When the (11-20) surface of TaP (space group P-6m2) (13.1 Å film) is calculated with RPBE, the DOS within ~0.2 eV of EF is 0.406 states/eV per atom.
We ran PET-OMat-S (machine-learned potential) on SiGe₇ (space group P4̄3m, cubic) and found that its bulk modulus B0 is 58 GPa.